First-principles data

We ran r2SCAN+rVV10 with HSE06 band edges on a film of cubic SrTiO$_{3}$(100) on trigonal CaMg$_{2}$Sb$_{2}$(0001) and found that its valence offset (film less substrate) is -3.37 eV and its conduction offset (film less substrate) is -1.21 eV.

We ran r2SCAN+rVV10 on I-42d ZnSnP2(100) on I-42d ZnSnAs2(100), fit 2 (remark: not checked against measurements) and found that its valence offset (film less substrate) is -0.34 eV and its conduction offset (film less substrate) is 0.67 eV.

We ran r2SCAN+rVV10 with HSE06 band edges on Rh(111) on Ti-ended PbTiO3(100) (tetragonal perovskite structure) and found that its electron barrier is 1.12 eV.

We ran r2SCAN+rVV10 with HSE06 band edges on P63mc CdBr2(0001) [4H polytype] on F-43m InP(111)B and found that its valence offset (film less substrate) is -3.13 eV and its conduction offset (film less substrate) is -0.63 eV.

We ran r2SCAN+rVV10 on F-43m ZrCoBi(110) on Imma SiB3(010) and found that its work of separation is 2.68 J/m², its shortest distance across is 2.14 Å and its interface dipole is -0.82 eV.

We ran r2SCAN+rVV10 with HSE06 band edges on Pm-3m YPt3(100) on C2/m Y2Si2O7(110) (remark: this method failed a lab check: a barrier's change between two metals on one substrate) and found that its electron barrier is 2.08 eV and its hole barrier is 4.53 eV.

When a HfSi$_{2}$/N-terminated diamond(001) Schottky contact is calculated with r2SCAN with HSE06 band edges (remark: this method failed its lab check), the electron barrier is 2.75 eV and the hole barrier is 2.55 eV.

When cubic Gd$_{2}$O$_{3}$(110) on top of cubic RbCaF$_{3}$(110) is calculated with r2SCAN+rVV10, the work of separation is 1.06 J/m², the shortest distance across is 2.23 Å and the interface dipole is -0.91 eV.

We ran r2SCAN with HSE06 band edges on an YAg/AlN(0001) Schottky contact (remark: this method failed its lab check) and found that its electron barrier is 3.06 eV and its hole barrier is 2.55 eV.

When CdSe/Hg0.5Cd0.5Se on Hg0.0625Cd0.9375Se(110) is calculated with HSE06 + spin-orbit coupling, the electron barrier from the first layer into the second is -0.569 eV, the hole barrier from the first layer into the second is -0.299 eV, the computed first layer's gap is 1.385 eV and the computed second layer's gap is 0.517 eV.

We ran r2SCAN with hybrid band edges on amorphous Al0.5Hf0.5O1.5N0.17 on Si (remark: a learned potential made the glass; this method failed its lab check) and found that its electron barrier is 1.439 eV and its hole barrier is 3.192 eV.

We ran r2SCAN+rVV10 on hexagonal VB$_{2}$(10$\bar{1}$1) on top of tetragonal ZrH$_{2}$(101) and found that its work of separation is 3.02 J/m², its shortest distance across is 1.85 Å and its contact potential is 0.92 eV.

When an YSb/α-Ga$_{2}$O$_{3}$(0001) Schottky contact is calculated with DFT-r2SCAN, the interface energy is -2.94 J/m².

We ran r2SCAN+rVV10 on trigonal Ta$_{2}$C(0001) on top of fcc Rh(111) and found that its work of separation is 6.38 J/m², its shortest distance across is 2.44 Å and its contact potential is -0.17 eV.

We ran r2SCAN+rVV10 with HSE06 band edges on Ir(111) bonded to β-silicon nitride-type Si$_{3}$N$_{4}$(10$\bar{1}$0) and found that its electron barrier is 3.83 eV.

When P63/mmc MoTe2(0001) on F-43m AlSb(110) is calculated with r2SCAN+rVV10, the work of separation is 0.23 J/m², the shortest distance across is 3.78 Å and the interface dipole is 0.02 eV.

We ran r2SCAN+rVV10 with HSE06 band edges on Al(111) on LiCl(110) (rock salt structure) and found that its electron barrier is 3.72 eV.

When the interface of AlAs$_{1-x}$P$_{x}$ (x = 0.0625) with Al$_{x}$Ga$_{1-x}$As (x = 0.6875) on a (110) GaAs substrate is calculated with HSE06 + spin-orbit coupling, the electron barrier from the first layer into the second is 0.186 eV, the hole barrier from the first layer into the second is -0.222 eV, the computed first layer's gap is 1.986 eV and the computed second layer's gap is 1.950 eV.

We ran HSE06 + spin-orbit coupling on GaAs/In0.0625Al0.625Ga0.3125As on GaAs(110) and found that its electron barrier from the first layer into the second is 0.254 eV, its hole barrier from the first layer into the second is 0.311 eV, its computed first layer's gap is 1.304 eV and its computed second layer's gap is 1.870 eV.

We ran r2SCAN+rVV10 with HSE06 band edges on monolayer BiOI on PdTe2 (remark: this method failed a lab check: a barrier's change between two contacts, against spectra) and found that its hole barrier is 2.126 eV.

When Pd(111) bonded to Mo$_{2}$N(101) is calculated with r2SCAN+rVV10, the spacing is 1.86 Å.

We ran r2SCAN+rVV10 on Al(001) bonded to β-gallia-type Al$_{2}$O$_{3}$(100) (remark: this method failed a lab check: a work of adhesion's change between two substrates) and found that its work of separation is 0.31 J/m², its work of adhesion (at most twice the metal's surface energy) is 0.31 J/m² and its contact angle is 138 degrees. Experimentally, Al on Al2O3 has a work of adhesion of 0.95 J/m² (liquid metal, sessile drop).

When α-MoGe$_{2}$(001) on top of monoclinic Zn$_{3}$Mo$_{2}$O$_{9}$(001) is calculated with r2SCAN+rVV10 (remark: this method failed a lab check: work of separation), the work of separation is 1.15 J/m².

We ran DFT-r2SCAN on thallium occupying the germanium site at the interface of GaAs grown on (110)-oriented germanium (1.46×10¹⁴ per cm²) and found that its energy relative to the main interface site (in place of Ge, in the interior of Ge) is 0.14 eV, its energy relative to the main interface site (in place of Ge, in the fourth atomic layer of Ge) is 0.13 eV, its energy relative to the main interface site (in place of Ge, in the second atomic layer of Ge) is 0.11 eV and its energy relative to the main interface site (in place of Ge, in the first atomic layer of Ge) is 0.00 eV.

We ran r2SCAN+rVV10 on orthorhombic NiSi(011) on top of tetragonal Nb$_{3}$B$_{2}$(100) and found that its work of separation is 4.97 J/m², its shortest distance across is 2.05 Å and its contact potential is 1.45 eV.

We ran r2SCAN+rVV10 with HSE06 band edges on cubic KHgF$_{3}$(100) contacted by orthorhombic Co$_{2}$Si(100) (remark: this method failed a lab check: a barrier's change between two metals on one substrate) and found that its electron barrier is 0.15 eV and its hole barrier is 2.01 eV.

We ran r2SCAN+rVV10 on trigonal Ca(OH)$_{2}$(0001) on top of bcc Ta(110) (remark: this method missed its lab check) and found that its static permittivity of the film's bulk crystal along the normal is 4.34 and its electronic permittivity of the film's bulk crystal along the normal is 2.49.

When amorphous Zr0.8Sn0.2O2 on 4H-SiC is calculated with dielectric-dependent PBE0 (remark: a learned potential made the glass), the computed insulator gap is 4.882 eV.

We ran r2SCAN+rVV10 on rhombohedral B$_{13}$C$_{2}$(01$\bar{1}$2) on top of α-Po(110) and found that its work of separation is 1.75 J/m², its shortest distance across is 2.38 Å and its contact potential is 0.41 eV.

We ran r2SCAN with HSE06's opening on amorphous SiO$_{2}$/largely crystalline HfO$_{2}$ with a mixed oxide layer of 50% La and 50% Na at 10.9×10¹⁴ cations/cm² (remark: a learned potential made the glass; this method failed its lab check) and found that its computed slab gap is 4.689 eV.

We ran r2SCAN+rVV10 on trigonal Er$_{2}$O$_{2}$Se(01$\bar{1}$1) on top of monoclinic CaGa$_{4}$O$_{7}$(110) and found that its work of separation is 1.69 J/m², its shortest distance across is 2.19 Å and its interface dipole is 0.14 eV.

When crystalline HfZrC$_{2}$ deposited on Al$_{2}$O$_{3}$, interfacial oxygen 7 nm⁻² is calculated with DFT-r2SCAN (remark: a learned potential made the glass), the work function of the parted electrode is 4.632 eV.